{"compound": "monoclinic Mo₂TiPtSe₈", "space_group": "No. 10", "system": "P = 2 GPa", "method": "r2SCAN+rVV10", "mean atomic volume [Å3/atom]": 20.6}
{"compound": "orthorhombic Zn₃HgSe₂Te₂", "space_group": "No. 38", "method": "PET-OMat-S (machine-learned potential)", "mean atomic volume [Å3/atom]": 28.3}